Calculated properties

## MgCu2-type CeNi$_2$
r2SCAN results
average Bader charge of Ce: 1.07 e
average Bader charge of Ni: -0.53 e

## hexagonal Ca1 Ge3 Nb1 [P6$_3$/mmc, hexagonal]
r2SCAN results
average Bader charge of Ca: 1.42 e
average Bader charge of Nb: 0.89 e
average Bader charge of Ge: -0.77 e